DFT results

Calculations on a Ga atom (bonded to 4 O; 3.25 Å from the defect) at an O vacancy holding one H (charge -1; as H on metal; the missing O was bonded to 1 In and 3 Zn; nearest metals Zn at 1.7 Å, Zn at 1.9 Å, Zn at 2.6 Å, In at 3.1 Å and Ga at 3.3 Å) in amorphous InGaZnO$_{4}$ (a-InGaZnO$_{4}$) with r²SCAN (remark: such values missed their lab check; a learned potential made the glass; metals trap two of the electrons, and in HSE06 such forms are almost never as stable as charge +1) yield a C_Q (e²qQ/h) of ⁷¹Ga of 29.4 MHz and a quadrupole asymmetry parameter η of 0.13.